Computed values

At the Meep, on r²SCAN level, ordered W$_{0.25}$Mo$_{0.75}$ (Fm$\bar{3}$m) shows a photomask dense-line image contrast of 90.0 % and a reticle-induced offset in best focus between two pitches of 13.3 nm.